First-principles data

NaAg3TiSe4 (space group #215)
functional: DFT (PBEsol)
remark: doubtful: two programs disagree under PBEsol
v_t (polycrystal): 1.226 km/s

LaAuZn3 (space group #107), keeping the SrAuZn3 lattice
functional: vdW-DF2
density of states N(E) averaged over approximately E_F ± 0.2 eV: 0.807 states/eV per atom

ordered W0.75Mo0.25N (space group #156)
functional: DFT (PBEsol)
calculated bandgap: 0.0 eV

ordered In0.8Al0.2P (space group #44)
functional: hybrid DFT (HSE06)
m_e*: 0.11 m_e

CdZn3Se2Te2 (space group #156)
functional: DFT (PBEsol)
lowest zone-center optical phonon frequency (negative if imaginary): 27.28 cm^-1
isotropic average of the lattice thermal conductivity tensor at room temperature: 4.155 W m⁻¹ K⁻¹
lattice thermal conductivity κ_⊥ (normal to c) at room temperature: 4.686 W m⁻¹ K⁻¹
c-axis lattice thermal conductivity at room temperature: 3.093 W m⁻¹ K⁻¹
κ_l,avg (300 K, no isotope scattering): 4.258 W m⁻¹ K⁻¹

Rb2ThPbSeS3 (space group #6)
functional: hybrid DFT (HSE06)
calculated lowest direct bandgap: 2.787 eV
Hill shear modulus: 20.88 GPa
E_VRH: 52.57 GPa
Poisson's ratio (Voigt–Reuss–Hill average): 0.259
longitudinal sound speed in the polycrystalline material: 3.503 km/s
v_t (polycrystal): 1.999 km/s

Na2CdPbO4 (space group #121)
functional: DFT (r2SCAN)
remark: doubtful
harmonic mean of the directional hole effective masses: 1.126 m_e

Mg2CuSn (space group #123)
functional: DFT-LDA
cell volume per atom: 18 Å³/atom

Rh2ZnSi2 (space group P4/mbm)
functional: DFT-LDA
cell volume per atom: 13 Å³/atom

TiMo2TaSi4 (space group #25), -1.5% axial strain in the [010] direction
functional: MS1
density of states N(E) averaged over approximately E_F ± 0.2 eV: 0.456 states/eV per atom
energy difference ΔE with respect to the unstrained lattice: 2.830 meV/atom
axial stress under uniaxial loading (tensile positive): -3.933 GPa

ordered GaP0.2As0.8 (space group #82)
functional: MGGAC
harmonic mean of the directional hole effective masses: 0.214 m_e

CrNbHfN3 (space group #44)
functional: PET-OMat-S (machine-learned potential)
Γ-point frequency of the computational cell's topmost phonon branch: 613.3 cm^-1

TaNb3BiN3 (space group #8)
functional: PET-OMAD-S (machine-learned potential)
E_form: -0.6 eV per atom

Mg4RhNi (space group P4/mmm)
functional: DFT-LDA
calculated bandgap: 0.0 eV

Li3EuBi2S6 (space group #12)
functional: DFT (PBEsol)
density ρ: 5.249 g/cc
average nearest-neighbor distance: 2.669 Å
a: 6.818 Å
lattice constant b: 11.83 Å
c-axis length: 6.545 Å
β angle of the conventional unit cell: 110.2 °

CaMg2Se3 (space group #71)
functional: HSE06+BSE
BSE refractive index at 589 nm: 2.750